DFT results

- PSZr(100) surface (space group P4/nmm), 8.9 Å thick: LDA vacuum work function 4.6 eV